Calculated properties

At the GGA-PBEsol level, an As atom occupying a Hf lattice site in monoclinic HfO2 (P2_1/c, no. 14) (net charge +1 e) shows a distance between As and its 7th closest O neighbour of 2.87 Å and a spring constant along the line from arsenic to the 7th closest oxygen atom of -1.6 eV/Å².
At the RPBE//rev-vdW-DF2 level, the dissociation of adsorbed HCOOH to adsorbed HCO and OH on the Ru(0001) surface with CH3 preadsorbed at a coverage of 5.9 nm⁻² (A = 1.02 nm²) (remark: not checked against measurements; an adsorbed state may be short-lived) shows a ΔE of reaction with adsorbates at infinite separation of -0.22 eV.
According to r²SCAN, Mo5Si3 (I4/mcm) (W5Si3-type structure, in tension along [100], other stresses relaxed) has a relative change in volume ΔV/V_0 under 1% tensile strain of 0.4 %, a relative change in volume ΔV/V_0 under 2.5% tensile strain of 1.1 %, a relative change in volume ΔV/V_0 under 5% tensile strain of 2.2 %, a relative change in volume ΔV/V_0 under 7.5% tensile strain of 3.2 %, a relative change in volume ΔV/V_0 under 10% tensile strain of 4.3 % and a relative change in volume ΔV/V_0 under 12.5% tensile strain of 5.3 %.
At the r²SCAN level, a K atom occupying a Si lattice site in TiSi2 (Fddd, no. 70) (remark: not checked against measurements) shows a defect formation energy of dissolved K, chemical potentials fixed by bulk K and bulk Si of 5.49 eV.